Calculated properties

A neutral missing Se atom (site 3 of 3) in SrAg2SiSSe3 (#1) (32-atom cell) was studied in HSE06, where its computed maximum bandgap in the neighbourhood of the Fermi energy equals 1.840 eV and its computed HOMO-LUMO energy gap ΔE_HL equals 1.840 eV.
Y2Hf2N3 (#12) was studied in r2SCAN, where its volume per atom equals 15.1 Å^3/atom.
Within optB88-vdW, a substitutional Sb impurity at the Te site (site 2 of 4) in Cd3STe2 (#1) (1 in 8) is found to have a computed HOMO-LUMO energy gap ΔE_HL of 0.000 eV.
Within SCAN+rVV10, a neutral vanadium-on-Mn antisite in TaVMn2Ir2Al2 (#115) (32-atom cell) is found to have a near-Fermi-level density of states (DOS, window half-width ≈ 0.4 eV) of 0.174 states/eV per atom, a spin polarization around the Fermi energy of -56.01 %, a net spin magnetisation per cell of 2.095 μB and a maximum site-projected spin moment of 1.769 μB.
Within r2SCAN, the (11-20) face of CaMg2PBi (#156) (8.9 Å film) is found to have a surface energy σ of 0.66 J m-2.
Within r²SCAN+D3(BJ)+SOC, a substitutional P impurity at the N site (site 1 of 4) in Y3Sc5N8 (#12) (1 in 16) is found to have a substitution energy E_sub of 3.03 eV.
Within r²SCAN+SOC, Ba5Ag (P4/mmm) is found to have a heat of formation of -0.06 eV atom⁻¹.
The (010) face of V5Co (#65) (12.2 Å film) was studied in PBEsol, where its E_vac − E_F equals 4.86 eV.
Within PET-OMat-S (machine-learned potential), Cd4Mg3ZnS2Te6 (Cm) is found to have a speed of sound (shear waves, polycrystal) of 1.775 km s⁻¹ and a θ_D from the mean sound velocity of 187.0 K.
The neutral N interstitial in Mn4GeS8 (#166) (26-atom cell, from the pure elements) was studied in PET-OMat-S (machine-learned potential), where its energy of formation equals 2.12 eV.
Within r2SCAN, Cd5STe2Se2 (#8) is found to have a mean separation ⟨d⟩ between tellurium and its 6 closest neighbors of 3.016 Å and a mean separation ⟨d⟩ between selenium and its 6 closest neighbors of 2.879 Å.
Nb substituting for Ti in TiSnS2Se2 (P-3m1) (1 in 4) was studied in B1WC (remark: doubtful), where its net spin magnetisation per cell equals 0.500 μB and its maximum site-projected spin moment equals 0.222 μB.